Calculated properties

PBE0-D3(BJ) gives gaseous TeMeEt a minimum Te-C distance from the central atom to a ligand of 2.137 Å, a maximum centre–ligand Te–C bond distance of 2.149 Å, an intrinsic atomic orbital charge on the central Te of 0.27 e and a q_Bader(Te), central atom of 0.41 e.